FePt6Pd [Pmm2] (in the FeCo6Pd lattice) was studied in PBEsol, where its density of states N(E) averaged over approximately E_F ± 0.2 eV equals 1.094 states/eV per atom, its spin polarisation near the Fermi level equals -2.05 % and its highest spin moment of any atom equals 2.590 μB.
LaScAl2O6 [P4/mmm] (strained +0.75% in shear between [100] and [001]) was studied in mBJ, where its hole conductivity effective mass (directional harmonic mean) equals 0.892 mₑ.
Within SevenNet-l3i5+D3(BJ) (machine-learned potential), strontium indate (SrIn2O4) [Ama2] is found to have an E_f of -1.85 eV/atom.
AgGaS2 [R-3m] (on the lattice of AgInS2) was studied in HSE06, where its calculated lowest direct bandgap equals 0.942 eV. Experimentally, unstrained AgGaS2 (chalcopyrite, I-42d) has a band gap of 2.7 eV (298 K).